Computed values

Crystal; Space group; Case; Method; Remark; Result
LuZnGa2; P4/mmm; -; PBEsol; -; "softest optical mode frequency at q = 0 (negative if unstable) 93.01 cm-1; 300 K lattice-scattering resistivity in the basal plane 11.95 μΩ·cm; phonon-limited resistivity along the c axis at 300 K 10.89 μΩ·cm; electron-phonon interaction constant lambda 0.334; electron mean free path (EMFP) at 300 K 12.54 nm"
Ca3Al2S6; R3; -; PBEsol; doubtful; harmonic average of the effective mass of holes over crystal directions 3.887 mₑ
KSnFI2; P2_1/m; -; rVV10; -; "lattice parameter a 8.308 Å; lattice parameter b 4.555 Å; cell parameter along the c axis 9.047 Å; mass density 4.449 g/cc; nearest-neighbor distance averaged over all atoms 2.684 Å; β angle of the conventional unit cell 110.1 degrees"
KSc2FeO6; R-3; in the KLa2FeO6 lattice; CHGNet 0.3.0+D3(BJ) (machine-learned potential); without LO-TO splitting; ω_max(Γ) 562 cm-1
KGaSnS4; I-4; -1.5% biaxial strain in the (001) plane; r²SCAN; -; "strain energy 1.749 meV per atom; average of the two in-plane principal stresses (tension taken as positive) -0.655 GPa"
Au2InO4; I4_1/a; in the Cu2InO4 lattice; HSE06; -; mean density of states in a window of roughly ±0.4 eV centred on EF 0.332 states/eV per atom
ordered Hf3Te0.5Se1.5; Amm2; +1% isotropic strain within the (001) plane; r²SCAN+rVV10; -; atomic volume 22.4 Å³/atom
ordered MgInBr0.5Cl2.5; I4/mmm; -; GAM; -; K0 31 GPa
SrPbCu4O4; I-4m2; -; WC; -; atomic volume 14.5 Å³/atom
Cu2ZnSiS2Te2; C2; +0.75% isotropic strain within the (001) plane; PET-MAD-S 1.6 (machine-learned potential); -; atomic volume 22.0 Å³/atom
Sr3Lu4O9; R32; -; MACE-MPA-0+D3(BJ) (machine-learned potential); -; "c44 46.07 GPa; Poisson's ratio νH in the Hill approximation 0.292; polycrystalline longitudinal sound velocity 5.147 km/s; polycrystalline shear wave velocity 2.790 km/s; Debye temperature derived from elastic moduli 374.5 K"
LaCo2Al; R-3m; -; r²SCAN; -; E_f -0.23 eV per atom